Br_Si in ZrSi2(021) (Si termination, depth 0.4 Å), axes c < a < b / rev-vdW-DF2 / height of Br relative to the top atomic plane of the clean surface 0.18 Å / Br displacement from the ideal lattice site 0.66 Å / closest bromine–zirconium contact distance 2.94 Å / closest bromine–silicon contact distance 3.17 Å / net Bader charge of Br -0.63 e / maximal displacement magnitude among host atoms 0.21 Å
RuAl(100) slab with one Br atom substituted at the Ru site 4.3 Å below its Al-terminated surface / rev-vdW-DF2 / height of Br relative to the top atomic plane of the clean surface -4.48 Å / Br displacement from the ideal lattice site 0.19 Å / closest bromine–aluminum contact distance 2.67 Å / closest bromine–ruthenium contact distance 2.73 Å / net Bader charge of Br -0.78 e / maximal displacement magnitude among host atoms 0.21 Å